{"compound": "tetragonal LiNaO", "space_group": "No. 129", "method": "DFT-r2SCAN", "K0 [GPa]": 70}
{"compound": "orthorhombic ScTi", "space_group": "No. 57", "method": "DFT-r2SCAN", "K0 [GPa]": 67}
{"compound": "Ba6HfO8", "space_group": "Fm-3m", "method": "DFT-r2SCAN", "K0 [GPa]": 80}
{"compound": "rhombohedral LaPt9Y2", "space_group": "No. 166", "method": "DFT-r2SCAN", "K0 [GPa]": 185}
{"compound": "tetragonal Nb5Te4", "space_group": "No. 87", "method": "r2SCAN+rVV10", "K0 [GPa]": 95}
{"compound": "NaFeTi3O8", "space_group": "Cm", "method": "r2SCAN+U", "K0 [GPa]": 186}
{"compound": "LuPt2B", "space_group": "P6222", "method": "DFT-r2SCAN", "K0 [GPa]": 182}
{"compound": "tetragonal As4GeSiSr2", "space_group": "No. 82", "method": "r2SCAN+rVV10", "K0 [GPa]": 50}
{"compound": "cubic As3La4", "space_group": "No. 220", "method": "r2SCAN+rVV10", "K0 [GPa]": 68}
{"compound": "orthorhombic GePdTb", "space_group": "No. 44", "method": "DFT-r2SCAN", "K0 [GPa]": 106}
{"compound": "monoclinic LaS3Sb", "space_group": "No. 14", "method": "DFT-r2SCAN", "K0 [GPa]": 16}
{"compound": "Y2RhGa3", "space_group": "Cm", "method": "r2SCAN+rVV10", "K0 [GPa]": 97}